First-principles data

Task: estimate the PBEsol result for Nb2CS MAX phase (P63/mmc) (r2SCAN structure).
Answer: ⟨v_F⟩ 5.64 ×10⁵ m/s

Task: estimate the LAK result for BaPdGe3 (I4mm) (r2SCAN structure).
Answer: ⟨v_F⟩ 8.43 ×10⁵ m/s

Task: estimate the PBEsol result for Sc₃GaC (Pm3̄m) (structure optimized with r2SCAN) (remark: its Fermi surface is small, so slight doping could change this greatly).
Answer: ⟨v_F⟩ 1.85 ×10⁵ m/s

Q: What does r²SCAN with spin–orbit coupling give for RhPb₂ (I4/mcm) (structure optimized with r2SCAN)?
A: The ⟨v_F⟩ is 5.38 ×10⁵ m/s.